Simulation summary

compound	space group	theory	mean distance from the Li site to its 6 nearest neighbours [Å]
LiPtBa<sub>4</sub>	C2/m, #12	r2SCAN	3.623
PbNiLi<sub>2</sub>O<sub>4</sub>	P2/m, #10	r2SCAN	2.213